Calculated properties

Ga5As4Sb (Imm2), (010) surface, 10.2 Å film by DFT-PBEsol → IP 4.6 eV
trigonal ordered Mg₀.₅Zn₀.₅O (112̄0) (P3m1), 4.9 Å slab by HSE06@PBE → IP 7.1 eV
trigonal HfSSe (P3m1), atomically thin sheet, 4-layer by PBE+D3(BJ) (remark: doubtful) → IP 5.7 eV
NaCl-type SrS (001), 14.9 Å slab by PBE+D3(BJ) → IP 4.5 eV
A-type Y2O3 (P-3m1), (0001) surface, 5.9 Å film by DFT (LDA) → IP 6.8 eV
zinc-blende Si₀.₅Ge₀.₅ (110), 13.7-Å-thick slab passivated with hydrogen by HSE06@PBE → IP 4.8 eV
monoclinic Ga₂BaAs₂ (010) (P2₁/c), 14.8 Å slab by BLYP+D3 → IP 2.9 eV
reidite (ZrSiO₄), (001) face, 10.6 Å slab by DFT (LDA) → IP 7.7 eV